r²SCAN gives a (110) slab of Ti-Nb-Ru compound TiNb2Ru3 [P4/mmm, #123] (t_film = 4.3 Å) a computed E_gap of 0.00 eV.
GGA-PBEsol predicts that Al substituting for Zn (Al(Zn)) (site 4 of 5) in cadmium zinc oxide (CdZn5O6) [Pm, #6] (substitution level 1/10) has a substitution energy of -3.26 eV.
DFT-LDA gives Ag1 Br4 H2 Rb1 [I222, #23] (remark: doubtful: it includes the strain energy of another functional's geometry) a heat of formation of -0.97 eV atom⁻¹.
GGA-PBEsol gives Hf4Ta4MnRu7 [P-43m] a computed E_gap of 0.00 eV.
GGA-PBEsol gives strontium calcium zinc oxide (SrCa3Zn4O8) [Pm, #6] an average electron effective mass of 0.33 m_0.
GGA-PBEsol gives Cu2 Ge1 Hg1 S1 Te3 [Cm, #8] a volume of 25.7 A^3/atom.
MS-PBEl gives In substituting for Si (In(Si)) (4-fold site) in calcium rhodium aluminum silicide (Ca2Rh4AlSi3) [C222, #21] (substitution level 1/9) (remark: doubtful: it includes the strain energy of another functional's geometry) a substitution energy of 0.57 eV.
HISS predicts that niobium titanium carbide (Nb2TiC3) [C2/m, #12] has an electronic density of states near the Fermi level (within about 0.4 eV) of 0.242 states/eV per atom.